Calculated properties

When amorphous Si38C38H24 (at.%, ρ = 2.109 g/cm³) is calculated with r²SCAN+rVV10 (remark: a learned potential made the glass; this method failed its lab check; its conductivities tend to be low), the AF thermal conductivity at 600 K is 0.993 W m-1 K-1.
When amorphous Si0.88Y0.12O1.559N0.254 is calculated with DFT-r2SCAN (remark: a learned potential made the glass), the formation energy per atom is -2.681 eV atom⁻¹.
We ran r²SCAN with HSE06's shift on amorphous Ge5Sb58Se9S28 (remark: a learned potential made the glass; this method failed a lab check: Tauc gap, between like materials) and found that its theoretical Eg (Tauc) is 0.434 eV.
We ran r²SCAN with HSE06's shift on amorphous Si61Sr21Ge18 oxide (remark: a learned potential made the glass) and found that its theoretical Eg (Tauc) is 5.748 eV and its index of refraction at 633 nm is 1.568.